Calculated properties

Within DFT (PBEsol), the (010) facet of M'-type ytterbium orthotantalate (5.3 Å film) (remark: 4f levels left out) is found to have an E_vac − E_CBM of 3.16 eV.

Within DFT-LDA, the (001) facet of SrSnF6 (Fm-3m) (13.1 Å film) is found to have an E_vac − E_CBM of 4.21 eV.

Within DFT (PBEsol), the (110) facet of cotunnite (lead dichloride) (Pnma) (5.4 Å film) is found to have an E_vac − E_CBM of 3.18 eV.

The (001) surface of Pb2O3 (P21/c) (14.4 Å film) was studied in HISS, where its E_vac − E_CBM equals 4.19 eV.

Within r2SCAN+D3(BJ), a freestanding sheet of TaVMo2O11 (R3m) (2 layers) (remark: doubtful) is found to have an E_vac − E_CBM of 7.86 eV.

The (010) surface of Cs2TiF4Cl2 (C2/m) (13.7 Å film) was studied in HSE06 hybrid DFT, where its E_vac − E_CBM equals 3.35 eV.

Within DFT (PBEsol), the (010) facet of ordered Tl2S0.5Se0.5 (C2/m) (8.7 Å film) is found to have an E_vac − E_CBM of 3.58 eV.

The (010) facet of CuBSSe (Cc) (10.8 Å film) was studied in BEEF-vdW, where its E_vac − E_CBM equals 4.08 eV.

Within DFT-LDA, the (11-20) facet of LiLuTe2 (R-3m) (14.7 Å film) is found to have an E_vac − E_CBM of 4.03 eV.

The (11-20) facet of ordered Mg0.25Cd0.5Zn0.25Se (P3m1) (10.5 Å film) was studied in r2SCAN meta-GGA, where its E_vac − E_CBM equals 3.90 eV.

The (010) facet of RbAgHgSe2 (C2/m) (4.4 Å film) was studied in r2SCAN meta-GGA, where its E_vac − E_CBM equals 2.77 eV.

The (001) facet of CuBiO3 (P21/c) (12.6 Å film) was studied in DFT (PBEsol), where its E_vac − E_CBM equals 4.95 eV.

Within r2SCAN+rVV10, a freestanding sheet of Sn3Se3S (P21/m) (2 layers) is found to have an E_vac − E_CBM of 4.64 eV.

Within r2SCAN+SOC, the (0001) surface of BiF3 (P-3c1) (3.6 Å film) is found to have an E_vac − E_CBM of 4.80 eV.

The (100) surface of MgPb2SSe2 (Imm2) (4.1 Å film) was studied in DFT (PBEsol), where its E_vac − E_CBM equals 2.95 eV.

Within r2SCAN+D3(BJ), a freestanding sheet of WReS4 (P-1) (1 layer) is found to have an E_vac − E_CBM of 5.76 eV.

Within optB88-vdW, the (110) facet of Rb2Te5 (C2/m) (20.2 Å film) is found to have an E_vac − E_CBM of 2.96 eV.

Within DFT-LDA, the (100) facet of BeCN2 (I-4m2) (14.8 Å film) is found to have an E_vac − E_CBM of 2.44 eV.

Within HSE06 hybrid DFT, a slab model of the (010) surface of Li2PbO3 (lithium metaplumbate) (about 14 Å thick) is found to have an E_vac − E_CBM of 3.85 eV.

Within HSE06 hybrid DFT, the (001) facet of ReO3-type calcium zirconium hexafluoride (12.8 Å film) is found to have an E_vac − E_CBM of 2.13 eV.

A sheet of Al2Si2P3Br3 (P31m) (4 layers) was studied in r2SCAN meta-GGA (remark: doubtful), where its E_vac − E_CBM equals 4.34 eV.

The (110) facet of chalcopyrite zinc tin nitride (5.0 Å film) was studied in r2SCAN+SOC, where its E_vac − E_CBM equals 4.72 eV.

The (11-20) facet of Ga4BP4Sb (R3m) (7.6 Å film) was studied in r2SCAN meta-GGA, where its E_vac − E_CBM equals 4.34 eV.

The (010) facet of ScVO4 (scandium orthovanadate) (P2/c) (10.4 Å film) was studied in MS1, where its E_vac − E_CBM equals 5.11 eV.

Within r2SCAN+D3(BJ), a sheet of NiO2 (P63mc) (4 layers) is found to have an E_vac − E_CBM of 7.09 eV.

A slab model of the (001) surface of NbGaF6 (about 13 Å thick (on the ordered crystal's own axes), with Cl for the outermost F) was studied in DFT (PBEsol), where its E_vac − E_CBM equals 4.41 eV.

The (11-20) surface of KScSe2 (R-3m) (7.9 Å film) was studied in DFT-LDA, where its E_vac − E_CBM equals 3.10 eV.

The (11-20) facet of MgPbF6 (R-3) (5.3 Å film) was studied in HSE12, where its E_vac − E_CBM equals 6.15 eV.

Within DFT (PBEsol), the (100) surface of TiMnO4 (I-4m2) (7.4 Å film) is found to have an E_vac − E_CBM of 5.82 eV.

The (11-20) facet of CuCoS2 (R-3m) (14.9 Å film) was studied in TM, where its E_vac − E_CBM equals 5.22 eV.

A (001) film of Ba4PbAt4 (about 11 Å thick (on the ordered crystal's own axes)) was studied in HSE06 hybrid DFT, where its E_vac − E_CBM equals 2.54 eV.

The (010) facet of Cu2CdGeSSe3 (Cm) (4.0 Å film) was studied in HSEsol, where its E_vac − E_CBM equals 3.67 eV.